Computed values

DFT (PBE) predicts that neutral copper in an interstitial position in Zn2SSe [P3m1] (under +1% of biaxial strain in the (0001) plane, 36-atom cell) has a calculated gap between filled and empty levels of 0.000 eV. DFT (PBE) gives a neutral rubidium vacancy in CsRb3H4 [Pm-3m] (32-atom cell, from the pure elements) (remark: doubtful: it includes the strain energy of another functional's geometry) a defect formation energy of 2.81 eV. DFT (PBEsol) predicts that In5GaAl2P6Sb2 [Fmm2] has a calculated band gap of 0.34 eV. DFT (PBEsol) predicts that a (11-20)-oriented In2BAs3 surface [P3m1] (8.1 Å film) has an electron affinity of 4.21 eV. PBE+D3(BJ) gives a neutral O interstitial in orthorhombic SiSe2 [Ibam] (36-atom cell, Si-rich) a defect formation energy of -1.41 eV. r2SCAN meta-GGA gives Nb2VCN2 [I4/mmm] a density of states within about 0.4 eV of the Fermi level of 0.504 states/eV per atom. HSE06 hybrid DFT predicts that an ultrathin sheet of ScInSb4Se8Br2 (remark: doubtful: it includes the strain energy of another functional's geometry) has an energy of mixing from InSb2Se4Br and ScSb2Se4Br as such sheets of 6.305 meV/atom. DFT (PBEsol) predicts that an oxygen atom occupying a nitrogen lattice site (site 3 of 3) in Hf4Nb2CN5 [P-3m1] (5% O) has a lattice constant a of 3.079 Å, a lattice constant c of 16.31 Å, a mean distance from the doped site to its 6 nearest neighbours of 2.253 Å and a change in volume per atom of 0.020 %. DFT (PBEsol) predicts that a neutral oxygen vacancy in wurtzite magnesium oxide (36-atom cell) has a mean outward shift of the defect site's first shell of neighbours of 0.003 Å and a largest shift of a host atom of 0.040 Å. DFT (PBE) predicts that the (11-20) surface of GeSi5 [P3m1] (7.8 Å film, hydrogen-capped) has an electron affinity of 3.49 eV. DFT (PBEsol) gives a (10-10)-oriented VMoO2 surface [P-3m1] (9.5 Å film) (remark: doubtful: the cells may differ in a second way, such as a distortion that only some of them made, so their differences needn't come from the stated change) a work function of 4.04 eV. r2SCAN meta-GGA gives a (100)-oriented SrRu2As2 surface [I4/mmm] (6.2 Å film) a density of states within about 0.2 eV of the Fermi level of 0.576 states/eV per atom.